Calculated properties

(101)-oriented Zn3SeS2 surface [Cc] by r2SCAN meta-GGA => surface energy γ 0.50 J/m²
MgCdTe2 [P-4m2] by ensemble Monte Carlo (on r²SCAN's valleys corrected by HSE06) => transient electron drift velocity averaged over the initial 50 nm at 100 kV/cm 2.99 10⁷ cm/s, drift velocity of electrons in an electric field of 100 kV/cm 0.87 10⁷ cm/s
In7GaP8 [F-43m] by an optimally tuned hybrid with spin-orbit coupling => calculated bandgap energy 1.42 eV
Pr2TiO5 [Pnma] by HSE06 hybrid DFT => largest principal value of the lattice thermal conductivity tensor at room temperature (HSE06, phonon BTE) 7.47 W/m-K
Rb2VF5 [P4/mmm] by r2SCAN meta-GGA => magnetization M 0.00 Bohr magnetons per atom
BaCdF4 [I41/amd] by G0W0 from r²SCAN => G0W0 onset of fast impact ionisation for electrons 13.76 eV, calculated G₀W₀ bandgap Eg entering the impact ionisation rates 7.81 eV, G_0W_0 lifetime τe at E − E_CBM = 15 eV 5.27 fs
BiSc3Te2 [P63/mmc] by r2SCAN meta-GGA => mass per unit volume 6.27 g/cm³, E_hull (compound itself excluded from the hull) -4 meV/atom, atomisation energy per atom 4.34 eV/atom, DOS(EF) 0.47 per eV per atom
Ca2RuGa3 [P63/mmc] by r2SCAN meta-GGA => enthalpy of formation -0.52 eV/atom
MnNi7 [Fm-3m] by r²SCAN, with independent particles => 193 nm k value of the film 1.89, Re(ñ) of the film at 193 nm 0.95
Ni4Al3Ge [R3] by r²SCAN, from the Fermi surface => mean plasma energy ħω_p 4.09 eV
Bi4Fe3ScO12 [C2] by HSE06 hybrid DFT => calculated Eg (direct) 3.52 eV
Ca3GaAs3 [Pnma] by HSE06 hybrid DFT => largest principal value of the lattice thermal conductivity tensor at room temperature (HSE06, phonon BTE) 2.94 W/m-K
BaAg4Al6 [P-6m2] by r2SCAN meta-GGA => enthalpy of formation -0.16 eV/atom
sulvanite Cu3TaS4 by ensemble Monte Carlo (on r²SCAN's valleys corrected by HSE06) => electron peak velocity v_peak 0.39 10⁷ cm/s, E-field to attain 90% of max. electron velocity 180 kV/cm, Monte Carlo electron mobility along the field 44 cm2/V·s, average carrier energy for electrons under a 100 kV/cm applied field 0.058 eV, transient electron drift velocity averaged over the initial 50 nm at 100 kV/cm 0.27 10⁷ cm/s, drift velocity of electrons in an electric field of 100 kV/cm 0.28 10⁷ cm/s
Ac2Cu [C2/m] by r²SCAN+rVV10 => magnetization M 0.00 Bohr magnetons per atom
ScNiSn [Pnma] by r²SCAN, from the optical spectrum => plasma frequency of the Drude term 3.62 eV